When MgAlCrS<sub>4</sub> (space group Imma) (at 600 K) is calculated with r2SCAN meta-GGA, the cubic anharmonic force as a percentage of the harmonic force at classical thermal displacements is 24, the % of heat-carrying phonon scattering from 4ph processes is 8 and the percentage contribution of tunneling to thermal conductivity is 7.